DFT results

compound	space group	system	functional	remark	result
bare W(110)	-	benzoic acid adsorbed, 1.13 nm² cell	transition-state theory on optB88-vdW//r2SCAN+rVV10	not checked against measurements	kB T² d ln k_des/dT for molecular desorption at 250 °C 3.49 eV; 150 °C rate constant for desorption as the intact molecule, as log10(k/s⁻¹) -21.3; 250 °C rate constant for desorption as the intact molecule, as log10(k/s⁻¹) -13.3; 350 °C rate constant for desorption as the intact molecule, as log10(k/s⁻¹) -8.0; 450 °C rate constant for desorption as the intact molecule, as log10(k/s⁻¹) -4.1
O vacancy near the SiO2/polar-GaN interfaces	-	3.0 Å into the amorphous SiO2 from interface 1, the Ga face, (0001), of GaN against SiO2, total charge 0, reaction: Si-Si + H2 → Si-H + H-Si	r2SCAN	one path at one site in one model; may include a change elsewhere in the stack; only H's modes are counted; not checked against measurements	zero-point energy contribution to the forward reaction barrier for hydrogen (¹H) 0.043 eV; zero-point correction to the forward migration or reaction barrier for ²H 0.030 eV; zero-point contribution to the barrier of the back reaction with hydrogen -0.101 eV; ZPE(transition state) − ZPE(final state) for deuterium -0.071 eV; zero-point energy contribution to ΔE of reaction, with hydrogen 0.143 eV; zero-point energy contribution to ΔE of reaction, with deuterium 0.101 eV
Ru(0001)-p(2×2)-O (θ = 1/4, hcp sites)	-	C atom (bonded to O, and to Ru of the surface) of intact adsorbed CO, 0.99 nm⁻² coverage	PBEsol ΔSCF on r2SCAN+rVV10 geometries	not checked against measurements	ΔBE(C 1s) vs. C bonded to O in CO(g) (adsorbate-free surface work function Φ added) -5.45 eV
Σ3 asymmetric tilt GB in fcc Al, (33-1) plane of one grain facing (1 1 13) of the other, tilt axis [1-10]	-	-	PBEsol	not checked against measurements; a lower structure may exist; the cut leaves faces that lie above the crystal's plain ones	work of separation per unit area 1.99 J/m^2
hydroxylated monoclinic HfO2(-111), with 2.3 terminal OH and 2.3 bridging OH per nm²	-	surface O atom (bonded to Hf, and to C of the adsorbate; level with the adsorbate-free surface's top heavy atom) beside intact adsorbed acetylacetone (enol), coverage 0.76 per nm²	r2SCAN+rVV10	at best metastable, as a reacted form is lower; a bond of the surface opens	bonded O–Hf distance 2.00 angstrom; oxygen–carbon bond distance to the adsorbate 1.40 angstrom
gaseous SiH3(OH)	-	-	PBE0-D3(BJ)	-	dipole moment μ 1.28 D; orbital energy of the HOMO -8.76 eV; calculated E_gap (HOMO-LUMO) 8.26 eV; ZPE 100.8 kJ mol⁻¹; entropy at 298 K and standard pressure 258 J/(mol K); wavenumber of the strongest IR-active mode in the harmonic approximation 2205 cm-1
zinc-blende InAs	F-43m	Te on As's site, charge +1, no free-carrier scattering, 1e20 defects/cm³	HSE06 (partly with r2SCAN force constants) + T-matrix and Boltzmann transport	the same calculation in r2SCAN missed its lab check on dopants that give free carriers; the defect's scattering is probably a little low	lattice thermal conductivity κL at 200 K 29.0 W m-1 K-1; lattice thermal conductivity κL at 400 K 14.8 W m-1 K-1; lattice thermal conductivity κL at 600 K 9.65 W m-1 K-1
fcc Au Σ25(430)[001] STGB	-	-	r2SCAN	not checked against measurements	bulk W_sep on the GB planes 2.23 J/m^2
polar orthorhombic (Pca21) Hf0.5Zr0.5O2 with B on 6.25% of the cation sites and compensating vacancies on 1.56% of the O sites	-	stress-free, one quasi-random Hf15Zr15B2O63 cell, uniform polarization reversal through the tetragonal structure	HSE06 on r2SCAN+rVV10 geometries	not checked against measurements; the tetragonal structure is distorted	ΔEsw (switching barrier) 89.4 meV per formula unit
gaseous HCOF	-	name: formyl fluoride	ωB97X-D3(BJ)	-	ZPE 0.572 eV
Si4O5N2 glass	-	one Ne atom, bottleneck of a single cell, ring of 7 Si + 2 N + 5 O, center 2.11 Å from nearest unperturbed host atom, min. contact Ne–N 2.31 Å	PBE0-D3(BJ) on r2SCAN+rVV10 geometries	not checked against measurements; a learned potential made the glass; the barrier is only a lower bound for its path; the top is approximate, as no saddle converged	ETS − E_gas for permeation (TS: highest point of the easiest path through the glass, gas: free-gas reference state) 1.08 eV; migration barrier from the lowest-energy site to the highest saddle point on the most favorable path through the glass 1.13 eV
V_O with added H near the a-HfO2/a-InGaZn4O7 interface	-	at a depth of 1.8 Å in amorphous HfO2 from interface 1	HSE06	one site in one model; the passivant doesn't stay bonded at the defect	net spin moment, q = +3 0.00 μB; closest-neighbor bond length of the H atom, to O, charge state +3 0.972 angstrom; intrinsic atomic orbital charge, H atom, q = +3 0.37 e
bare copper(111)	-	HfCl4 adsorbed on a full inhibitor layer of methanesulfonic acid (bound by MeSO3H → CH3SO3* + ½ H2; 5.4 per nm²), 1.48 nm² supercell, gas pressure 10 Pa	transition-state theory on optB88-vdW//r2SCAN+rVV10	not checked against measurements; the reference layer relaxed to a lower form; with estimated vibrations	log10 of the equilibrium site occupancy (fraction of sites) by the intact molecule at 250 °C, neglecting reactions -2.1
pristine p(2×2)-reconstructed Si(100) with buckled dimers	-	C atom (in C3H10NSi; bonded to 3 H and Si; one of 3 alike) of reacted SiMe3(NHSiMe3) (split into C3H9Si (on Si) and C3H10NSi (on Si)), 0.85 nm⁻² coverage	PBEsol ΔSCF on r2SCAN+rVV10 geometries	its lab check passed, but had no case like this; other products may be lower	carbon 1s ionisation energy referred to the adsorbate-free surface's vacuum level after calibration against a single measured line 288.90 eV
Al(acac)Cl* → Al(acac)* + Cl* on the Al/Co-terminated CoAl(110) surface	-	acac: acetylacetonate	harmonic transition-state theory on rev-vdW-DF2	this method missed its lab check on barriers; the program warned about an electronic state	log10 of the rate constant of the forward reaction in s⁻¹ at 200 °C 9.5; log10 of the rate constant of the forward reaction in s⁻¹ at 300 °C 10.5; log10 of the rate constant of the forward reaction in s⁻¹ at 400 °C 11.2
the reaction cyclo[CH2CH2CH2CH2CH]* → cyclo[CH2CH2CH2CHCH]* + H* on Co/Si-terminated CoSi2(110)	-	-	r2SCAN+rVV10//rev-vdW-DF2	not checked against measurements	ΔE_rxn (species adsorbed separately) -0.23 eV
an extra Ru atom in amorphous HfAl2O5	-	mean over cells' lowest sites	PBEsol on r2SCAN geometries	not checked against measurements; a learned potential made the glass; this method may prefer other sites	transition level ε(4+/3+) measured from the VBM 0.58 eV; transition level ε(3+/2+) measured from the VBM 0.92 eV
amorphous In2O3	-	In atom (bonded to 6 O; 3.73 Å from the defect) at an O vacancy holding two H (charge 0; as two H on metals; the missing O was bonded to 4 In; nearest metals In at 2.0 Å, In at 2.2 Å, In at 2.3 Å, In at 2.6 Å and In at 3.7 Å)	HSE06 on r2SCAN geometries	such values missed their lab check, which had only other elements; a learned potential made the glass	indium-115 quadrupolar coupling C_Q -117 MHz
reactant complex of the gas-phase reaction HfCpCl3 + SiF(OSiH3)3 → HfCl3F + Si(OSiH3)3(cyclo[CHCHCHCHCH])	-	singlet; second reactant: a molecular model of a fluoride; surface modeled: silica	ωB97M-V//ωB97X-D3(BJ)	not checked against measurements	enthalpy minus the summed enthalpies of the isolated reactants, all at 298 K -32.7 kJ mol⁻¹
WSi2	I4/mmm	randomly placed interstitial H atoms, 5.8 per 100 lattice sites	PBEsol	-	typical nearest-neighbour H–H separation 3.46 angstrom; typical nearest-neighbor distance from H to W 1.86 angstrom; typical nearest-neighbor distance from H to Si 1.80 angstrom; typical nearest-neighbour W–W separation 3.21 angstrom; typical nearest-neighbor distance from W to Si 2.56 angstrom; typical nearest-neighbour Si–Si separation 2.58 angstrom
[VOF4]²⁻ anion in water	-	distorted square pyramidal, doublet	ωB97M-V/SMD//B3LYP-D4 with no outer waters	-	V charge in Knizia's intrinsic atomic orbital scheme 1.53 e; mean q_IAO per F ligand -0.70 e; net charge on the oxo O atom from IAO population analysis -0.73 e; spin population at the V center 1.04
ferroelectric LiTaO3	R3c, #161	Ru atom occupying a Ta lattice site	DD-RSH-CAM	less sure for a partly filled d or f shell; a charge may not be stable	transition level ε(2+/+) measured from the VBM 1.85 eV; transition level ε(2+/+) measured down from the CBM 4.77 eV; transition level ε(+/0) measured from the VBM 1.94 eV; donor ionization energy (+/0) 4.68 eV
a-InGaZnO (In:Ga:Zn = 1:3:2)	-	O atom (bonded to 1 In, 1 Ga and 2 Zn; 3.03 Å from the defect) at an O vacancy holding one H (charge -1; as H on metal; the missing O was bonded to 2 In and 1 Ga; nearest metals In at 1.4 Å, In at 1.8 Å, Ga at 2.3 Å, Zn at 3.4 Å and Zn at 3.4 Å)	LAK on r2SCAN geometries	such values missed their lab check; a learned potential made the glass; metals trap two of the electrons, and in HSE06 such forms are almost never as stable as charge +1	¹⁷O NMR quadrupolar coupling parameter C_Q -3.29 MHz
InGaZnO4	P2/m, #10	F interstitial defect, Ga and Zn ordered in rows, charge +2, spin 3/2, about Cs symmetry, nucleus: In with 6 O at 2.14 to 2.25 Å, 6.61 Å from the atom with the most spin, mean of 2 alike	DD-PBE0 on HSE06 geometries	-	spin density integrated over the atom's Voronoi cell -0.001 electrons